Simulation summary

formula; symmetry; functional; shear modulus [GPa]; Young's modulus [GPa]; Poisson ratio; density [g/cm³]; hydrostatic bulk modulus [GPa]; universal anisotropy index
Ca2MgIn8; P4/mmm; DFT (r2SCAN); 16.5; 43.7; 0.32; 5.91; 40.4; 1.2
Bi2OS2; Cmc2_1; DFT (r2SCAN); 22.5; 58.1; 0.29; 7.28; 45.1; 1.6
CaHf3Zr2N6; C2/m; DFT (r2SCAN); 168; 407; 0.21; 9.61; 233; 0.11
La6Ge2PSe3; C2/m; r2SCAN+rVV10; 40.6; 102; 0.25; 5.92; 68.4; 1.1